Q: What does HSE06 hybrid DFT give for CuGeF6 in P-1 (temperature: 300) (remark: without scattering by spins)?
A: The BTE-calculated κ_latt in the direction of easiest heat flow at 300 K (DFT-HSE06) is 4.81 W/m·K, the isotropic average of κ_l at 300 K in the absence of isotopic disorder (HSE06 Boltzmann transport calculation) is 3.60 W/m·K, the lattice thermal conductivity along the a axis at 300 K from the Boltzmann transport equation with HSE06 is 3.22 W/m·K, the κ_L along b at 300 K (BTE, HSE06) is 3.50 W/m·K and the κ_L along c at 300 K (HSE06, phonon BTE) is 4.79 W/m·K.

Q: What does r2SCAN, from the Fermi surface give for TiTaC2 in P42/mmc?
A: The average plasma frequency ω_p is 5.89 eV.

Task: estimate the HSE06 hybrid DFT result for Tl2CoMnO6 in P21/c (carriers: electrons) (remark: without spin-orbit coupling).
Answer: min[E_CB2(k) − E_CB1(k)] for k near the CBM (HSE06) 1.14 eV and minimum direct CB1–CB2 splitting near the CBM (HSE06, up to 5 eV) 1.14 eV

Task: estimate the a learned potential, harmonic, on a structure that the potential relaxed and DFT didn't result for NiMn4O5 in R-3m (element: O).
Answer: lowest Γ-point optical phonon frequency from a machine-learned potential (negative if imaginary) 92 cm^-1, highest zone-centre mode wavenumber from an ML force field neglecting LO/TO splitting 532 cm^-1, lowest cell-doubling zone-boundary phonon frequency (MLIP, imaginary modes shown as negative) 47 cm^-1, most negative phonon frequency (MLIP, 0 if no imaginary modes) 0 cm^-1, maximum phonon frequency (machine-learning potential) 545 cm^-1 and MLIP-predicted mean phonon wavenumber 290 cm^-1

Q: What does r2SCAN+U give for γ-Ni₂SiO₄ (temperature: 300) (remark: without scattering by spins)?
A: The r2SCAN+U Boltzmann-transport lattice thermal conductivity κ_l along the highest-κ direction at 300 K is 29.09 W/m·K, the directionally averaged isotopically pure lattice thermal conductivity κ_lat at 300 K from the Boltzmann transport equation with r²SCAN+U is 29.86 W/m·K, the lattice thermal conductivity along the a axis at 300 K from the Boltzmann transport equation with r2SCAN+U is 29.09 W/m·K, the r2SCAN+U phonon thermal conductivity in the b direction at 300 K from the Boltzmann transport equation is 29.09 W/m·K and the lattice thermal conductivity along the c axis at 300 K (BTE, r2SCAN+U) is 29.09 W/m·K.

Task: estimate the r2SCAN+rVV10 result for the (110) surface of tetragonal C3 Cs1 N3 Ru1 in P4bm.
Answer: surface energy 0.7 J/m^2

Task: estimate the Boltzmann equation in r2SCAN result for monoclinic B2 O6 Sc1 Ti1 in P2/c (temperature: 300, grain: 20).
Answer: average phonon broadening relative to mode frequency at 300 K from the BTE with the r2SCAN functional 1.11 % and coherence fraction κ_C/(κ_P + κ_C) at 300 K from r2SCAN BTE calculations 4.90 %

Q: What does r2SCAN meta-GGA give for monoclinic Li1 Nd1 O2 in P2₁/c (remark: 4f moments left out)?
A: The magnetic moment per atom is 0.0 μB per atom.

Q: What does a learned potential, quasi-harmonic to first order, on a structure that the potential relaxed and DFT didn't give for Ba6CeO8 in Fm-3m?
A: The α_c (300 K, MLIP) is 10.8 10⁻⁶/K.

Q: What does evGW0 give for Rb2Sn2O3 in I213?
A: The theoretical E_g is 3.0 eV.

Task: estimate the GGA-PBEsol result for CuAg2Zn3 in P4/mmm.
Answer: atomic volume 14 A^3/atom

Q: What does Boltzmann equation in r2SCAN, with Ni's mass set to 72.6 give for rhombohedral Ni1 O8 Pd3 in R3̄m (temperature: 300, mass of: Ni, mass: 72.6)?
A: The average lattice thermal conductivity at 300 K (BTE, r2SCAN) with the atomic mass of one element changed is 78.54 W/m·K, the maximum directional κ_L at 300 K from the r2SCAN phonon Boltzmann transport equation with one element's mass modified is 78.67 W/m·K, the lattice thermal conductivity along the least conductive direction at 300 K (BTE, r2SCAN, one element's atomic mass modified) is 78.28 W/m·K, the κ_L,max/κ_L,min at 300 K (r²SCAN, BTE, mass of one element modified) is 1.01, the isotopically pure average lattice thermal conductivity at 300 K (r2SCAN, BTE, one element's mass changed) is 89.78 W/m·K and the mean relative phonon linewidth at 300 K (BTE, r2SCAN, one element's mass changed) is 0.20 %.

Q: What does r2SCAN meta-GGA give for hexagonal Be2 Zr1 in P6/mmm?
A: The magnetic moment per atom is 0.0 μB per atom.

Task: estimate the r2SCAN meta-GGA result for the (211) surface of Ta2BeB2 in P4/mbm.
Answer: surface energy 2.9 J/m^2

Task: estimate the r2SCAN meta-GGA result for orthorhombic Ga1 Ge1 La1 O5 in Pbam.
Answer: atomic volume 12 A^3/atom

Task: estimate the r2SCAN meta-GGA result for triclinic Bi1 Na3 Sb2 Se6 in P1̄.
Answer: magnetic moment per atom 0.0 μB per atom